Calculated properties

HfS10Ti4 in P-3m1, (0001) in-plane biaxial strain of -3%
functional: rev-vdW-DF2
electronic density of states near the Fermi level (within about 0.4 eV): 0.228 states/eV per atom
strain energy per atom: 18.17 meV/atom
average in-plane stress (tensile positive): -5.186 GPa

NbTa6W5 in Immm, (001) in-plane biaxial strain of -1%
functional: HISS
electronic density of states near the Fermi level (within about 0.4 eV): 0.708 states/eV per atom
strain energy per atom: 2.251 meV/atom
average in-plane stress (tensile positive): -2.738 GPa

AlAuSc in P-62c, (10-10) in-plane biaxial strain of -0.8%
functional: hybrid DFT (HSE06)
electronic density of states near the Fermi level (within about 0.4 eV): 0.320 states/eV per atom
average in-plane stress (tensile positive): -1.513 GPa

VI5 in P-1, at 6 GPa
functional: DFT (LDA)
electronic density of states near the Fermi level (within about 0.4 eV): 0.708 states/eV per atom
spin polarization around the Fermi energy: 37.05 %
maximum site-projected spin moment: 0.732 Bohr magnetons

AsMg6Pd8Sb in P2/m
functional: DFT (r2SCAN)
electronic density of states near the Fermi level (within about 0.4 eV): 0.316 states/eV per atom

Ni12Si3Sn in P4/mmm
functional: DFT-PBEsol
electronic density of states near the Fermi level (within about 0.4 eV): 0.652 states/eV per atom
G_Hill: 106.3 GPa
Hill Young's modulus EH: 275.5 GPa
c11: 328.0 GPa
c12: 174.6 GPa
c13: 173.7 GPa

Co2Ni5Rh4 in P-1
functional: HISS
electronic density of states near the Fermi level (within about 0.4 eV): 0.304 states/eV per atom
spin polarization around the Fermi energy: -33.74 %
maximum site-projected spin moment: 2.397 Bohr magnetons

Co6W7 in R-3m, +2.4% biaxial strain parallel to (10-10), zero out-of-plane strain
functional: hybrid DFT (HSE06)
electronic density of states near the Fermi level (within about 0.4 eV): 0.524 states/eV per atom

AuMn5Pt4 in P4/mmm, FM ordering
functional: MVS
electronic density of states near the Fermi level (within about 0.4 eV): 0.293 states/eV per atom
spin polarization around the Fermi energy: -13.81 %
maximum site-projected spin moment: 4.153 Bohr magnetons

GeMnSe4 in P2/m, treated as non-magnetic
functional: v2-sregTM
electronic density of states near the Fermi level (within about 0.4 eV): 0.934 states/eV per atom

NiPdPt2S8 in P-1
functional: SG4
electronic density of states near the Fermi level (within about 0.4 eV): 0.292 states/eV per atom

Al3NiPdPtZr3 in P-6
functional: DFT (LDA)
electronic density of states near the Fermi level (within about 0.4 eV): 0.512 states/eV per atom

paramontroseite VO2 in Pnma, -1.6% biaxial strain in the (010) plane
functional: PBEsol+SOC
electronic density of states near the Fermi level (within about 0.4 eV): 0.522 states/eV per atom
maximum site-projected spin moment: 1.018 Bohr magnetons
largest single-atom μ_orb (magnitude): 0.024 Bohr magnetons

AlPt9Sn2 in P4/mmm
functional: DFT-PBEsol
electronic density of states near the Fermi level (within about 0.4 eV): 0.399 states/eV per atom

Fe2Pt3Al in Cmmm, no spin
functional: DFT-PBEsol
electronic density of states near the Fermi level (within about 0.4 eV): 1.610 states/eV per atom

P4Te3 in R-3m
functional: TM
electronic density of states near the Fermi level (within about 0.4 eV): 0.248 states/eV per atom

Ba4Co4Ge3Si in I4mm, (001) in-plane biaxial strain of +1%
functional: optB88-vdW
electronic density of states near the Fermi level (within about 0.4 eV): 0.800 states/eV per atom

Sc2IrNi2Pt in C2/c
functional: HISS
electronic density of states near the Fermi level (within about 0.4 eV): 0.548 states/eV per atom

Bi4Cd3Cu4Sn in P-43m
functional: DFT (r2SCAN)
electronic density of states near the Fermi level (within about 0.4 eV): 0.340 states/eV per atom

Au3Pd4V in Fmmm
functional: vdW-DF2
electronic density of states near the Fermi level (within about 0.4 eV): 0.785 states/eV per atom
maximum site-projected spin moment: 1.449 Bohr magnetons

Pd2AlSn in P21/c
functional: r2SCAN+SOC
electronic density of states near the Fermi level (within about 0.4 eV): 0.267 states/eV per atom

Al10CuIr in Pmmm, +6.75% shear, axes [010] and [001]
functional: DFT (LDA)
electronic density of states near the Fermi level (within about 0.4 eV): 0.340 states/eV per atom

Ag3CuO12V4 in Immm, (001) in-plane biaxial strain of -1.5%
functional: DFT-PBEsol
remark: doubtful: the average over energy may be far from the value at the Fermi level itself, and can even change the other way
electronic density of states near the Fermi level (within about 0.4 eV): 0.357 states/eV per atom

Hf3N6TaZr2 in P3m1
functional: rSCAN
electronic density of states near the Fermi level (within about 0.4 eV): 0.268 states/eV per atom